DFT results

Within HSEsol+SOC, RhIrTi4 [P4/mmm] is found to have an average DOS within approximately ±0.2 eV of the Fermi level of 0.307 states/eV per atom.